First-principles data

orthorhombic ZnAuLaGe (Amm2) by r²SCAN → bulk modulus B 89 GPa
antifluorite rubidium oxide (Fm$\bar{3}$m) by r²SCAN+rVV10 → bulk modulus B 30 GPa